Calculated properties

crystal, space group, theory, result
SrMgSbAs, Imm2, r²SCAN+rVV10, density 4.75 g/cm³; energy above competing phases 53 meV/atom; cohesive energy 3.38 eV/atom; states at Fermi level 0.05 per eV per atom
half-Heusler RhHfSb, -, DFT-HSE06, calculated least direct gap 2.18 eV